## Si replacing C near the interface between nitrided SiO$_{2}$ and the 4H-SiC(11-20) substrate, 4H-SiC side of interface 2, depth 5.3 Å, site with 4 Si neighbors
HISS results
remark: one site in one model; shallow levels aren't counted
favored charge state with the Fermi energy at the 4H-SiC VBM: 1 e
thermodynamically stable charge state with the Fermi level at the 4H-SiC CBM: 0.00 e